compound, symmetry, functional, remark, magnetization M [μB per atom]
Hf₅Sc₂RbN₈, #166, LDA, -, 0.0
AgNdCl₄, #15, r2SCAN+rVV10, 4f moments left out, 0.0